DFT results

[AM05] BaLaZn2Si2 in P-3m1, trigonal: E_form = -0.53 eV/atom
[LAK] Zr5C2N3 in P-6m2, hexagonal: E_form = -0.98 eV/atom
[hybrid DFT (HSE06)] Ba2MgCdAu4Zn4 in C2/m, monoclinic: E_form = -0.47 eV/atom
[DFT (r2SCAN)] ZrTiN2 in P-6m2: E_form = -1.80 eV/atom
[DFT (r2SCAN)] BaCu2Se2 in P-3m1, trigonal: E_form = -0.96 eV/atom
[rVV10] Cu2TeI6 in R-3, rhombohedral: E_form = -0.46 eV/atom
[PET-OMat-S+D3(BJ) (machine-learned potential)] Al2SSeTe in Cm, monoclinic: E_form = -0.73 eV/atom
[DFT (r2SCAN)] SrNb2Pt2 in I4/mmm, tetragonal: E_form = -0.39 eV/atom
[DFT (r2SCAN)] CsSrAs in P4/nmm, tetragonal: E_form = -1.01 eV/atom
[hybrid DFT (HSE06)] TiIrCuAl in F-43m, cubic (remark: doubtful: it includes the strain energy of another functional's geometry): E_form = -0.76 eV/atom
[DFT-LDA] In2GaTeSe2 in P3m1 (remark: doubtful: it includes the strain energy of another functional's geometry): E_form = -0.40 eV/atom
[DFT (PBEsol)] Ag2TlBiCl6 in R3, rhombohedral: E_form = -0.79 eV/atom